Computed values

Crystal; System; Theory; Remark; out-of-plane IR intensity per cell [km/mol]
alpha-cristobalite SiO2 (101) surface carrying 4.9 × 10¹⁴ single silanols/cm²; band of the symmetric Hf-O stretch of O bonded to C and Hf (one mode per cell) at the reacting site after the step O-Hf(OMe)3* → O-HfH(OMe)2* + H2C=O (earlier: Hf(OMe)4 monomer binds at O-H and loses OMe as MeOH), 1.6 nm² surface cell; rev-vdW-DF2; "not checked against measurements; the product may have lower forms; less sure, as it couples to atoms that were held"; 2.4